Compound & Case & Method & Force on tungsten directed back towards the surface at 157.01 fs [eV/Å] & Force on tungsten directed back towards the surface at 199.51 fs [eV/Å] & Force on tungsten directed back towards the surface at 245.27 fs [eV/Å] \\
\hline
initially clean W(110) with 4.7 F atoms added per nm² & recoil ejection of W from the surface, kick along the outward normal to the W atom, which has 10 W-W and 1 W-F bonds to the surface and lies 1.59 Å below the highest atom, 0.85 nm² cell at 0 K, one trajectory after a recoil of 11.67 eV & r2SCAN molecular dynamics & 0.97 & 0.73 & 0.32 \\